First-principles data

MoO₂Br₂ on Mo(321) with 5.4 preadsorbed Si atoms per nm², 1.11 nm² cell | optB88-vdW//rev-vdW-DF2 (remark: the same calculation in rev-vdW-DF2 missed its lab check on clean surfaces; it may split as it lands) | adsorption energy (negative if bound) -4.03 eV